First-principles data

Calculations on tetragonal Zr2HfN3 (I4/mmm) ((100) plane strained biaxially by +2%, remaining dimensions unchanged) with PET-MAD-S 1.6 (machine-learned potential) yield a strain-induced change in total energy of 14.38 meV atom⁻¹ and an average in-plane normal stress (+ tensile, − compressive) of 9.203 GPa. With PET-OMat-S (machine-learned potential), we obtain for InGaAsSb (Pmm2) (-0.8% biaxial strain in the (100) plane) a strain-induced change in total energy of 1.101 meV atom⁻¹ and an average in-plane normal stress (+ tensile, − compressive) of -0.748 GPa. With PET-OMat-S (machine-learned potential), we obtain for a freestanding sheet of NbTaS2Se2 (+1% uniaxial strain along the shortest lattice vector) a strain-induced change in total energy of 0.914 meV atom⁻¹ and an in-plane uniaxial stress (+ tensile, − compressive) of 0.807 N/m. With MACE-MPA-0 (machine-learned potential), we obtain for CoRuGeSi (P4mm) (-3% biaxial strain in the (110) plane) a strain-induced change in total energy of 31.43 meV atom⁻¹ and an average in-plane normal stress (+ tensile, − compressive) of -13.91 GPa.